First-principles data

clean Al(111) surface, Cl atom (in Cl4Ta; bonded to Ta, and to Al of the surface; one of 2 alike) of the adsorbed product of the step TaCl5 → TaCl4* + Cl*, at a coverage of 0.91/nm² by r²SCAN on r²SCAN+rVV10 geometries (remark: the product may have lower forms) -> ground-state q$_{Bader}$(Cl) -0.74 e, final-state partial charge on Cl from Bader analysis, including the charge of the core hole -0.11 e, ΔN$_{Bader}$ of the adsorbate (core-hole state minus ground state, overestimates charge transfer) 0.67
CH$_3$OH(ads) → CH$_2$OH(ads) + H(ads) on Mo(110) at a (CH$_3$)$_3$CN precoverage of 2.9 nm⁻², in-plane cell area 1.75 nm² by harmonic transition-state theory on RPBE//rev-vdW-DF2 -> log10 of the reverse rate constant in s⁻¹ at 300 °C, per site at unit coverages 1.2, log10(reaction probability per collision from the gas) at 300 °C, site blocking by the layer ignored -16.2
hafnon (HfSiO$_4$), ($\mathrm{Si_{Hf}}$–$\mathrm{Si_{Hf}}$) defect complex, charge +3, spin 3/2, about C1 symmetry, nucleus: O with 1 Si at 1.64 Å and 2 Hf at 2.15 to 2.22 Å, 4.43 Å from the atom with the most spin by DFT-HSE06 -> integrated p spin density inside the atomic PAW sphere 0.056 electrons
Ni$_2$Si (Pnma, No. 62), vacancy-mediated chromium diffusion, Ni-site species + V_Ni pair, cell setting with b < a < c by PBEsol on r²SCAN geometries (remark: not checked against measurements) -> solute–vacancy binding energy (positive = attractive) 0.10 eV